Computed values

monoclinic Tl₂HfBr₂I₄ (C2/m); vdW-DF2; computed direct gap E_g,dir 1.979 eV
tetragonal BaCa₂Au₂ (I4/mmm), (100) face, 7.2-Å-thick slab; r2SCAN; density of states within about 0.2 eV of the Fermi energy 0.666 states/eV per atom
orthorhombic Na₂SnI₃Cl (Amm2); PBEsol (remark: doubtful); low-frequency dielectric constant 16.6
AlP (P42/mnm), Se substituting for P, 1 in 32; r2SCAN; computed largest spacing between adjacent energy levels near the Fermi level 2.085 eV; computed occupied-unoccupied gap 0.000 eV; vs lab value: undoped AlP (F-43m): band gap 2.42 eV (298 K)
tetragonal VPd₂Au₂ (I4/mmm), (110) face, 3.9-Å-thick slab; optB88-vdW; WF 5.23 eV
monoclinic Y₄SiPTe₂ (P2/m), substitutional tin on the silicon site (Sn_Si), 1 out of 4; r2SCAN; substitutional energy 0.44 eV
orthorhombic TiAuZnGa (Pmmm), neutral zinc-on-gallium antisite defect (Zn_Ga), 32-atom supercell, elemental reference states; PET-OMAD-S (machine-learned potential); E_f 0.49 eV
Mg2Hg4Se3Te3 (P1), Al substituting for Hg (site 3 of 4), 1 in 12; BEEF-vdW (remark: doubtful: it includes the strain energy of another functional's geometry); substitutional energy -1.00 eV